gas-phase reaction W(NEtMe)5 → WH(NEtMe)4 + MeN=CHMe by ωB97M-V//PBE0-D3(BJ) (remark: not checked against measurements) → activation enthalpy at 298 K (one step) 110.4 kJ/mol, Gibbs energy of activation at 298 K and 1 bar (one step) 115 kJ/mol, Gibbs energy of activation at 500 K and 1 bar (one step) 117 kJ/mol, Gibbs energy of activation at 700 K and 1 bar (one step) 118 kJ/mol
gas-phase reaction MoO2I2 + H2 → MoO2HI + HI by ωB97M(2)//ωB97M-V (remark: not checked against measurements) → activation enthalpy at 298 K (one step, from separated reactants) 155.0 kJ/mol
gas-phase reaction MoO2Br2 + SiF(OH)(OSiH3)2 → MoO2(OSiF(OSiH3)2)Br + HBr, second reactant: a molecular model of a silanol beside a fluoride; surface modeled: silica by r2SCAN-D4//ωB97X-D3(BJ) (remark: not checked against measurements) → activation enthalpy at 298 K (from separated reactants, singlet path) 29.0 kJ/mol
gas-phase reaction Si(CH3)3(OC(CF3)(CHC(CF3)(O))) → Hhfac + Si(CH2)(CH3)2, Hhfac: hexafluoroacetylacetone (enol) by optB88-vdW//ωB97M-V (remark: the same calculation in ωB97M-V missed its lab check on main-group barriers; the saddle lies below the separated products) → activation enthalpy at 298 K (one step) 266.2 kJ/mol